DFT results

wurtzite Al0.67Sc0.33N with Mg on 4.17% of the cation sites and Si on 4.17% of the cation sites, stress-free, one quasi-random Al28Sc16Si2Mg2N48 cell by DFT (PBEsol) → basal-plane static dielectric constant at fixed strain 10.05, low-frequency dielectric constant for E ∥ c, clamped cell 13.84
(110) surface of tungsten, initially bare, with 28.3 hydrogen atoms added per square nanometer, recoil ejection of H from the surface, kick along the outward normal to the H atom, which has 1 H-W bond to the surface and is outermost, 0.85 nm² cell at 0 K by RPBE on r²SCAN geometries (remark: the same calculation in r2SCAN missed its lab check on differences between elements' cohesive energies) → unrelaxed removal energy of neutral H (all atoms fixed) 2.26 eV
aqueous silicon nitride etch step in which water breaks the Si-N bond of the model cluster SiF3-N(SiH3)2 with the help of ethylene diamine, 3 further explicit waters, etchant at 1 mol/L, an alternative to the lowest path found, associative path by ωB97M-V/SMD//B3LYP-D4 (remark: this method missed its lab check; ωB97M-V's Si-N barriers are far below those from measured etch rates) → ΔG‡(25 °C, largest rise from reactants or any earlier minimum) 46.9 kJ mol⁻¹
Hf0.5Zr0.5O2 (polar orthorhombic Pca2₁) doped with La on 18.8% of the cation sublattice and charge-balanced by vacancies on 4.69% of O sites, stress-free, one quasi-random Hf13Zr13La6O61 cell, single domain, axis 1 the long one and 3 along the polarization as counted from fluorite by r²SCAN+rVV10 (remark: not checked against measurements; the polar phase is strongly distorted) → 31 component of the piezoelectric strain tensor d -3.5 pm/V, 32 component of the piezoelectric strain tensor d 0.3 pm/V, 15 component of the piezoelectric strain tensor d 5.9 pm/V, 24 component of the piezoelectric strain tensor d 10.2 pm/V
a-Si2N2O (NH2: 1.7 nm⁻², OH: 3.4 nm⁻², NH: 3.4 nm⁻²), full inhibitor layer of butanethiol (bound by BuSH + NH2* → C4H9S* + NH3), 1.18 nm² cell, 1.7 molecules per nm² by r²SCAN+rVV10 (remark: another form might fill its gaps; one patch of a glass that a learned potential made; the slab has a lower form; this layer may not form) → mean S–Si bond distance between adsorbate and surface 2.10 Å, mean charge of a molecule's largest adsorbed fragment from Bader analysis -0.70 e, change in the cell's dipole moment from the uninhibited surface (positive if its positive end points outward) -0.23 e Å
NH2/H-terminated Si(100)-(2×1) (one of each per dimer, all NH2 on the same side of the dimer row), band of the N-H stretch of weakly hydrogen-bonded NH bonded to two Si (one mode per cell) at the reacting site after the step N-H* + SiMe3(NMe2) → N-SiMe3* + HNMe2, 1.2 nm² cell by rev-vdW-DF2 (remark: the product may have lower forms) → harm. freq. 3240 cm⁻¹
Pt in place of one Si atom 3.1 Å below the Si-terminated PtSi(011) surface, axes b < a < c by rev-vdW-DF2 (remark: this method missed its lab check on pure metals) → E_f(Pt_Si) with respect to solid Pt and Si 1.32 eV, energy of the impurity at this site relative to the same kind of site 5.1 Å deep (negative means more stable here) 0.16 eV
wurtzite AlN with Be on 8.33% of the cation sites and Sn on 8.33% of the cation sites, stress-free, one quasi-random Al40Be4Sn4N48 cell by hybrid DFT (HSE06) (remark: the same calculation in r2SCAN+rVV10 missed its lab check) → in-plane optical dielectric constant (perpendicular to c) 4.36, εzz^∞ (z ∥ c) 4.59
the first transition state in the aqueous cleavage of the B-O bond of B(OH)2-OPO(OH)2 (a cluster model of borophosphosilicate glass) by F⁻, 3 further explicit waters, etchant at 1 mol/L, associative path; at this point: B-F forms and H transfer by B3LYP-D4/C-PCM → B-O bond distance (bond to the leaving group) 1.435 Å, magnitude of the imaginary frequency ν‡ 259 cm⁻¹, length of the forming B–F bond 1.988 Å, entering group–reaction centre–leaving group angle 96 deg
copper dialuminide (space group I4/mcm, #140), tungsten atom occupying an aluminum lattice site by optB86b-vdW on r²SCAN geometries (remark: not checked against measurements) → solution energy of W relative to bulk W and bulk Al 1.38 eV
clean (-111)-oriented slab of monoclinic ZrO2, reaction Zr* + H(Me2amd)(g) → Zr(Me2amd)* + H* (on O) (Me2amd = N,N'-dimethylacetamidinate) at a top Zr atom (originally bonded to 6 O), 1.33 nm² cell by HSE06-D3(BJ)//r²SCAN+rVV10 (remark: not checked against measurements) → reaction energy of the ligand's uptake -2.11 eV
amorphous InGaZnO4 of low density (5.53 g/cm³), O atom (neighbours Ga at 1.85 Å (which has 4 O), Ga at 1.90 Å (4 O), In at 2.16 Å (6 O)), defect-free, quenched sample 2, 1 eV broadening, energy scale calibrated to ZnO's measured peak by r²SCAN with half a core hole (remark: not checked against measurements; a learned potential made the glass) → maximum cross-section σ_max of the 1st of 4 O K-edge absorption peaks 1.27 Mb, X-ray absorption cross-section σ at the 2nd of 4 O K-edge peaks 1.28 Mb, photoabsorption cross-section σ at the 3rd of 4 O K-edge peaks 0.91 Mb, absolute height of the 4th of 4 oxygen K-edge XAS peaks 0.47 Mb